Computed values

monoclinic ordered Sn₀.₅Ge₀.₅O₂ [P2₁/c, monoclinic] was studied in DFT (PBEsol), where its lattice parameter along the a axis equals 4.908 Å, its lattice parameter b equals 4.911 Å, its c lattice constant equals 4.930 Å, its mass density equals 7.149 g/cm^3, its mean nearest-neighbour distance equals 1.920 Å and its conventional unit cell angle β equals 93.36 °.
Within DFT (PBEsol), α-cristobalite-like carbon dioxide (at 4 GPa) is found to have a lattice parameter along the a axis of 3.997 Å, a c lattice constant of 5.522 Å, a mass density of 3.313 g/cm^3, a mean nearest-neighbour distance of 1.372 Å and a shortest interatomic distance involving C of 1.372 Å. Measurements on CO2 (dry ice, Pa-3) at ambient pressure find a density of 1560 kg/m³.